Simulation summary

bare Si(100), with buckled dimers (p(2×2)) versus amorphous Al2O3 with 7.2 OH per nm², initial uptake of PH3 with no inhibitor, precursor at 10 Pa; transition-state theory on HSE06-D3(BJ)//r2SCAN+rVV10 (no better than guessing on published processes) (remark: r2SCAN+rVV10 missed its lab check on sticking probabilities; first steps on ideal surfaces, not a film's selectivity; one patch of a glass that a learned potential made; the limits are for a further step that takes 1 s or no time; the slab has a lower form; this approach missed its lab check on selectivity; uptake on bare Si may be too low); log10(uptake rate on bare Si / uptake rate on Al₂O₃) at 400 °C (lower bound): 8.4; log10(uptake rate on bare Si / uptake rate on Al₂O₃) at 500 °C (lower bound): 6.0; log10(uptake rate on bare Si / uptake rate on Al₂O₃) at 600 °C (lower bound): 3.7; log10 uptake rate ratio (bare Si/Al₂O₃, 400 °C, upper bound): 16.4; log10 uptake rate ratio (bare Si/Al₂O₃, 500 °C, upper bound): 15.9; log10 uptake rate ratio (bare Si/Al₂O₃, 600 °C, upper bound): 14.5